Relaxed structures from a DFT study of GaAlAs2 (P-4m2) with Te on 1.56% of the As sites (3.4×10²⁰ cm⁻³); ordered alloy, periodic array of neutral dopants, at the undoped r2SCAN lattice

They can include metastable forms, forms that only their symmetry keeps from distorting, and reference structures, such as a clean host or a free molecule. Many lattices were held, and may come from another functional.

A doped cell (32 Al, 63 As, 32 Ga and 1 Te atoms), relaxed in r2SCAN on the undoped crystal's lattice:
128
Lattice="8.0284 8.0284 11.3381 8.0284 -8.0284 -11.3381 -8.0284 8.0284 -11.3381" pbc="T T T"
As 2.014 -0.025 -18.404
Ga 0 0.003 -16.986
Ga 0 4.011 -16.986
As 4.009 -2.011 -15.584
As 0 2.007 -15.572
As 4.015 2.007 -15.58
Al 2.006 -2.005 -14.169
Al 2.012 2.007 -14.166
Al -2.006 6.019 -14.169
Al 2.006 6.019 -14.169
As 5.988 -4.004 -12.791
As 2.006 0 -12.76
As 6.02 0.001 -12.762
As -2.006 4.014 -12.76
As 2.006 4.014 -12.76
As 6.02 4.013 -12.762
Ga 4 -3.997 -11.334
Ga 0 0.001 -11.337
Ga 4.012 0.006 -11.341
Ga 0 4.013 -11.337
Ga 4.012 4.008 -11.341
Ga -4 8.011 -11.334
Ga 0 8.024 -11.337
Ga 4 8.011 -11.334
Te 8.028 -6.021 -9.929
As 4.008 -1.999 -9.913
As 8.028 -1.965 -9.9
As 0 2.007 -9.915
As 4.013 2.007 -9.914
As 8.028 2.007 -9.904
As -4.008 6.013 -9.913
As 0 6.02 -9.914
As 4.008 6.013 -9.913
As 8.028 5.979 -9.9
Al 6.007 -1.998 -8.504
Al -2.005 2.007 -8.504
Al 2.005 2.007 -8.504
Al 6.016 2.007 -8.502
Al -6.007 6.012 -8.504
Al -2.001 6.021 -8.5
Al 2.001 6.021 -8.5
Al 6.007 6.012 -8.504
Al -1.989 10.035 -8.499
Al 1.989 10.035 -8.499
Al -5.855 10.035 -8.383
Al 5.855 10.035 -8.383
As 6.014 -3.989 -7.066
As 10.043 -3.989 -7.066
As 2.006 0.001 -7.094
As 6.021 0.001 -7.09
As 10.036 0.001 -7.09
As -2.006 4.013 -7.094
As 2.006 4.013 -7.094
As 6.021 4.013 -7.09
As 10.036 4.013 -7.09
As -2.006 8.029 -7.092
As 2.006 8.029 -7.092
As 6.014 8.003 -7.066
Ga 4.011 0.001 -5.672
Ga 8.028 0 -5.669
Ga -4.011 4.013 -5.672
Ga 0 4.018 -5.675
Ga 4.011 4.013 -5.672
Ga 8.028 4.014 -5.669
Ga -3.999 8.023 -5.654
Ga 0 8.03 -5.67
Ga 3.999 8.023 -5.654
Ga -3.999 12.048 -5.654
Ga 3.999 12.048 -5.654
As 0 2.007 -4.255
As 4.02 -2.003 -4.246
As 8.028 -2.004 -4.242
As 12.037 -2.003 -4.246
As 4.017 2.007 -4.248
As 8.028 2.007 -4.247
As 12.04 2.007 -4.248
As 0 6.023 -4.249
As 4.02 6.017 -4.246
As 8.028 6.018 -4.242
As 0 10.035 -4.246
As 4.013 10.035 -4.242
Al -2.003 2.007 -2.855
Al 2.003 2.007 -2.855
Al -2.013 6.039 -2.852
Al 2.013 6.039 -2.852
Al -2.013 14.032 -2.852
Al 2.013 14.032 -2.852
Al 6.021 2.007 -2.836
Al 10.035 2.007 -2.836
Al 6.023 6.024 -2.831
Al -2.005 10.035 -2.835
Al 2.006 10.035 -2.835
Al 6.017 10.035 -2.828
As 2.04 -0.01 -1.452
As 14.016 -0.01 -1.452
As 2.04 4.024 -1.452
As 6.025 0 -1.426
As 10.032 0 -1.426
As 6.025 4.014 -1.426
As 10.032 4.014 -1.426
As 2.008 8.03 -1.424
As 6.022 8.029 -1.422
As 2.008 12.041 -1.424
Ga 0 4.215 -0.141
Ga 0 15.856 -0.141
Ga 4.029 4.031 0.004
Ga 8.028 4.018 0.001
Ga 4.016 8.034 -0.003
Ga 0 8.055 -0.007
Ga 0 12.016 -0.007
Ga 4.016 12.037 -0.003
As 4.046 2.007 1.409
As 8.028 2.007 1.417
As 12.011 2.007 1.409
As 4.021 6.029 1.425
As 8.028 6.022 1.424
As 4.016 10.035 1.424
Al 2.022 6.03 2.834
Al 6.027 6.022 2.838
Al 10.03 6.022 2.838
Al 2.012 10.036 2.836
As 6.023 4.014 4.246
As 10.034 4.014 4.246
As 6.022 8.029 4.244
Ga 8.028 4.012 5.669
Ga 4.017 8.03 5.666
Ga 8.028 8.025 5.664
As 8.028 6.02 7.089
